DFT results

When Ir6InAl (P4/mmm) is calculated with HSE12s, the density of states within about 0.2 eV of the Fermi level is 0.692 states/eV per atom. We ran r2SCAN on HfS2Se2V (P-3m1, no. 164) and found that its density of states within about 0.2 eV of the Fermi level is 0.269 states/eV per atom, its spin polarisation near the Fermi level is 83.27 % and its largest spin moment on one atom is 1.372 μB. We ran HSE06 on BaAg2InSe4 (I-42m) and found that its density of states within about 0.2 eV of the Fermi level is 0.269 states/eV per atom. When KFeP (P4/nmm) (at 1.5 GPa) is calculated with OFR2, the density of states within about 0.2 eV of the Fermi level is 0.559 states/eV per atom. We ran r2SCAN on Zr4PtIn3 (P4/mmm) and found that its density of states within about 0.2 eV of the Fermi level is 0.643 states/eV per atom, its shear modulus (Hill average) is 52.02 GPa, its Young's modulus (Hill average) is 134.7 GPa, its elastic constant C11 is 162.8 GPa, its elastic constant C12 is 72.91 GPa and its elastic constant C13 is 87.91 GPa. When Al5NbNiTa (Pmm2, no. 25) is calculated with LDA, the density of states within about 0.2 eV of the Fermi level is 0.632 states/eV per atom. When Bi2LaY (P4/mmm, no. 123) is calculated with LDA, the density of states within about 0.2 eV of the Fermi level is 0.140 states/eV per atom. We ran PBEsol on B2 ruthenium aluminide ((110) plane strained biaxially by +0.8%) and found that its density of states within about 0.2 eV of the Fermi level is 0.785 states/eV per atom, its mean Fermi velocity is 5.613 10⁵ m/s, its energy relative to the unstrained cell is 2.236 meV/atom and its mean in-plane stress, positive in tension is 3.318 GPa. When Al5FeHf (P4/mmm, no. 123) ((110) plane strained biaxially by -3.6%) is calculated with rMS-RPBEl (remark: doubtful: the average over energy may be far from the value at the Fermi level itself, and can even change the other way), the density of states within about 0.2 eV of the Fermi level is 0.380 states/eV per atom. When Ag2AuPt (R-3m, no. 166) (-1.2% [0001] uniaxial strain) is calculated with BEEF-vdW, the density of states within about 0.2 eV of the Fermi level is 0.344 states/eV per atom and the mean Fermi velocity is 9.536 10⁵ m/s. We ran vdW-DF-C09 on CaCoNiSi2 (P42/mmc, no. 131) and found that its density of states within about 0.2 eV of the Fermi level is 0.716 states/eV per atom. When RuCoNiSi6 (Imm2) is calculated with LDA, the density of states within about 0.2 eV of the Fermi level is 0.355 states/eV per atom. When OY3 (P6322, no. 182) is calculated with r2SCAN+SOC, the density of states within about 0.2 eV of the Fermi level is 1.170 states/eV per atom. We ran HSE06 on AlCaNi2Si (I-4m2, no. 119) and found that its density of states within about 0.2 eV of the Fermi level is 0.383 states/eV per atom. When distrontium cuprate (Immm, no. 71) is calculated with BEEF-vdW, the density of states within about 0.2 eV of the Fermi level is 0.131 states/eV per atom. When CoGe2Ni2Ti (P4mm, no. 99) is calculated with LDA+SOC, the density of states within about 0.2 eV of the Fermi level is 1.268 states/eV per atom, the largest spin moment on one atom is 0.599 μB and the largest orbital moment on one atom, in size is 0.083 μB. When Hf4TiV (Amm2, no. 38) is calculated with r2SCAN+rVV10, the density of states within about 0.2 eV of the Fermi level is 1.115 states/eV per atom, the spin polarisation near the Fermi level is -13.29 % and the largest spin moment on one atom is 2.102 μB. When ordered Sr0.5Ca0.5Co2C2 (I422, no. 97) is calculated with HSE06, the density of states within about 0.2 eV of the Fermi level is 0.305 states/eV per atom. We ran LDA on Al6CoGe2 (P-6, no. 174) (uniaxial strain ∥ [11-20]: -4.5%, transverse dimensions constant) and found that its density of states within about 0.2 eV of the Fermi level is 0.338 states/eV per atom. We ran rMGGAC on LiPt8 (I4/mmm, no. 139) and found that its density of states within about 0.2 eV of the Fermi level is 0.826 states/eV per atom. We ran PBEsol on CrRuV6 (Cmmm, no. 65) (at 20 GPa) and found that its density of states within about 0.2 eV of the Fermi level is 0.906 states/eV per atom. When rock-salt LuBi (Fm-3m) is calculated with WC, the density of states within about 0.2 eV of the Fermi level is 0.152 states/eV per atom and the mean Fermi velocity is 7.555 10⁵ m/s. We ran r2SCAN on CrZr8 (I4/mmm, no. 139) and found that its density of states within about 0.2 eV of the Fermi level is 1.450 states/eV per atom. When Mo6NbTi (P4/mmm, no. 123) (sheared by +3% between the [110] and [001] axes) is calculated with r2SCAN, the density of states within about 0.2 eV of the Fermi level is 0.579 states/eV per atom, the energy relative to the unstrained cell is 3.187 meV/atom and the shear stress is 2.043 GPa. When Sc2PdGa2 (P4/mbm) is calculated with SCAN, the density of states within about 0.2 eV of the Fermi level is 0.598 states/eV per atom. We ran r2SCAN on Hf2Ir3Ni3 (Pmmm, no. 47) (biaxially strained by +1.5% in the (010) plane, cell otherwise fixed) and found that its density of states within about 0.2 eV of the Fermi level is 0.843 states/eV per atom, its energy relative to the unstrained cell is 10.10 meV/atom and its mean in-plane stress, positive in tension is 7.549 GPa. When Co2ErZr (Fm-3m, no. 225) ((110) plane strained biaxially by -1.5%) is calculated with r2SCAN, the density of states within about 0.2 eV of the Fermi level is 0.423 states/eV per atom, the mean Fermi velocity is 5.258 10⁵ m/s, the spin polarisation near the Fermi level is 34.93 % and the largest spin moment on one atom is 2.689 μB. When Au2Zr3 (I4/mmm, no. 139) is calculated with HISS+SOC, the density of states within about 0.2 eV of the Fermi level is 0.817 states/eV per atom. When Mn3SnGe2 (P6/mmm) is calculated with WC, the density of states within about 0.2 eV of the Fermi level is 0.484 states/eV per atom, the spin polarisation near the Fermi level is -13.77 % and the largest spin moment on one atom is 1.953 μB. We ran MN12-SX on MgZr2Mo (P4/mmm) and found that its density of states within about 0.2 eV of the Fermi level is 0.735 states/eV per atom and its mean Fermi velocity is 4.214 10⁵ m/s. We ran PBEsol on Pd2Ti2VZr3 (C2, no. 5) and found that its density of states within about 0.2 eV of the Fermi level is 1.187 states/eV per atom. We ran LDA on gold diantimonide (Fm-3m, no. 225) (in the AuAl2 lattice) and found that its density of states within about 0.2 eV of the Fermi level is 0.455 states/eV per atom and its mean Fermi velocity is 9.610 10⁵ m/s.